With PET-OMAD-S (machine-learned potential), we obtain for In7P5As2 (C2) (C2 order with 43% unlike pairs) a total energy with respect to the C2 configuration with 48% unlike-atom pairs of -0.029 meV per atom.